## initially clean W(110) with 14.2 F atoms added per nm², recoil ejection of F from the surface, kick along the outward normal to the F atom, which has 2 F-W bonds to the surface and is outermost, 0.85 nm² cell at 0 K, one trajectory after a recoil of 5.66 eV
r²SCAN molecular dynamics results
surface-normal KE of F (t = 7.38 fs): 4.44 eV
surface-normal KE of F (t = 16.2 fs): 2.82 eV
surface-normal KE of F (t = 25.38 fs): 1.83 eV
surface-normal KE of F (t = 39.2 fs): 1.20 eV
surface-normal KE of F (t = 55.61 fs): 0.93 eV

## fluorinated C-type In2O3(111) with 3.4 bridging F per nm², recoil ejection of F from the surface, kick along the outward normal to the F atom, which has 2 F-In bonds to the surface and is outermost, 1.78 nm² cell at 0 K, one trajectory after a recoil of 5.29 eV
r²SCAN molecular dynamics results
remark: the fragment may still share charge with the slab where its flight was stopped
surface-normal KE of F (t = 7.51 fs): 4.60 eV
surface-normal KE of F (t = 15.91 fs): 3.35 eV
surface-normal KE of F (t = 24.12 fs): 2.41 eV
surface-normal KE of F (t = 35.95 fs): 1.63 eV
surface-normal KE of F (t = 50 fs): 1.22 eV
surface-normal KE of F (t = 63.13 fs): 1.01 eV